Crystal & Space group & System & Method & Result \\
\hline
ZrNiSi & P63mc & - & r²SCAN & volume per atom 15.2 Å³/atom \\
L21 Co$_{2}$FeGe & - & (001) plane strained biaxially by +1% & CHGNet 0.3.0 (machine-learned potential) & volume per atom 11.7 Å³/atom \\
monoclinic Au$_{3}$CuRe & No. 15 & (100) plane strained biaxially by -1% & MACE-MPA-0 (machine-learned potential) & strain energy E$_{s}$ 2.628 meV per atom; mean biaxial stress (tension positive) -2.676 GPa \\
InSiTe$_{3}$ & - & two-dimensional (2D) nanosheet, biaxial strain ε$_{∥}$ = -3% & PBEsol & electron affinity (EA) 4.18 eV \\